First-principles data

| Formula | Symmetry | Case | Theory | Result |
|---|---|---|---|---|
| BiSb3S6 | P21/m | plane: (0 0 1), donors: 5, acceptors: 5, bias: 0.3, permittivity: 12 | HSE06 with spin-orbit coupling | calculated excess of its least direct gap over that gap 0.09 eV; density-of-states mass of the n side's electrons 0.68 mₑ |
| KInTe2 | I4/mcm | - | Boltzmann equation in r2SCAN+rVV10 | share of the lattice thermal conductivity that is tunnelling between modes at 300 K by the Boltzmann equation in r2SCAN 3.36 %; ratio of the best direction's lattice thermal conductivity to the worst's at 300 K by the Boltzmann equation in r2SCAN 2.82; lattice thermal conductivity in its worst direction at 300 K by the Boltzmann equation in r2SCAN 1.10 W/(m K); mean width of the phonons, as a share of their frequency, at 300 K by the Boltzmann equation in r2SCAN 2.38 %; mean lattice thermal conductivity in r2SCAN with dispersion forces at 300 K 1.76 W/(m K) |